DFT results

formula	symmetry	case	functional	remark	result	measured
Ga3Al4P2As5	Cm	-2% biaxial strain in the (010) plane	GFN1-xTB (tight binding)	-	volume 21.8 Å³/atom	-
GeSiO4	P21	+2% uniaxial strain along [100]	DFT (PBE)	-	calculated smallest direct gap 3.981 eV	-
14H-silicon carbide	-	+1.6% isotropic strain within the (0001) plane	r2SCAN+D3(BJ)	-	calculated smallest direct gap 3.322 eV	unstrained SiC (cubic, F-43m): smallest direct gap 6.0 eV (300 K)
LaYGa2O6	P4/mmm, No. 123	-	r2SCAN meta-GGA	doubtful: it includes the strain energy of another functional's geometry	energy of formation -2.87 eV/atom	-